DFT results

At the rev-vdW-DF2 level, the band of the symmetric C-H stretch of CH2 bonded to two C (mixed with the C-H stretch of CH2 bonded to two C; the lower in wavenumber of 2 such; one mode per cell) at the reacting site after the step O-H* + Ir(EtCp)(cod) → O-Ir(cod)* + EtCpH (cod = 1,5-cyclooctadiene) on α-cristobalite SiO2(101) with 4.9 single silanols per nm² (1.6 nm² cell) (remark: the product may have lower forms) shows an average length of the stretching bonds of 1.108 Å.